Computed values

r2SCAN+D3(BJ) run on V2S5 in P21/m finished: V/N = 20.0 Å3/atom
r²SCAN run on Pt4CuZn3 in I4/mmm, -1.5% biaxial strain in the (110) plane finished: out-of-plane strain ε_⊥ for the (110) orientation = 1.476 %
r²SCAN run on rhombohedral Mn4SnSe8 in R-3m, magnetic moments reversed on every other (10-10) plane finished: V/N = 23.9 Å3/atom
r2SCAN+SOC run on tetragonal Ag2TcFCl5 in I4mm finished: N(E) within ~0.2 eV of E_F = 0.831 states/eV per atom